DFT results

Crystal; Symmetry; System; Functional; Static permittivity, as AMSET was given it; Polar phonon's effective energy [meV]
SrW2O6; C2/m, no. 12; -; phonons at Γ and the response to a field (r²SCAN); 13.1; 48
GeSe2; Fdd2; -; phonons at Γ and the response to a field (r²SCAN+rVV10); 8.3; 21
NaAs; P212121, no. 19; -; phonons at Γ and the response to a field (r²SCAN); 13.9; 16
BiSbTe3; P2/m, no. 10; -; phonons at Γ and the response to a field (r²SCAN+rVV10); 106.9; 16
inverse spinel MgIn2O4; P4122, no. 91; temperature: 900, bands: hse06, carriers: electrons, doping: 19; phonons at Γ and the response to a field (r²SCAN); 10.1; 66
BiAl2S4; P4/nnc, no. 126; -; phonons at Γ and the response to a field (r²SCAN+rVV10); 12.9; 31
AlWO4; C2/m; -; phonons at Γ and the response to a field (r²SCAN+U); 20.2; 82
As2Se3; Pnma, no. 62; -; phonons at Γ and the response to a field (r²SCAN+rVV10); 89.5; 17
kesterite Cu2ZnGeS4; I-4, no. 82; -; phonons at Γ and the response to a field (r²SCAN+rVV10); 10.3; 39
ZnAl2GeN4; I-42m, no. 121; -; phonons at Γ and the response to a field (r²SCAN); 8.8; 97
SrAgTeF; P4/nmm, no. 129; -; phonons at Γ and the response to a field (r²SCAN+rVV10); 12.6; 25
Rb2Zn3SiAs4; C222; -; phonons at Γ and the response to a field (r²SCAN+rVV10); 14.2; 18
BaAu2P4; Fddd, no. 70; -; phonons at Γ and the response to a field (r²SCAN); 19.7; 10
columbite-type CdV2O6; -; -; phonons at Γ and the response to a field (r²SCAN); 23.2; 63
RbCaAs; P63/mmc, no. 194; temperature: 900, bands: hse06, carriers: holes, doping: 19; phonons at Γ and the response to a field (r²SCAN+rVV10); 25.0; 23
ZnInAsSe; R3m, no. 160; -; phonons at Γ and the response to a field (r²SCAN); 12.7; 27